Computed values

RPBE gives NH2 on an otherwise clean Ag(111) surface (molecularly adsorbed at 0.87 per nm²) a shortest bond from adsorbate N to surface Ag of 2.25 Å.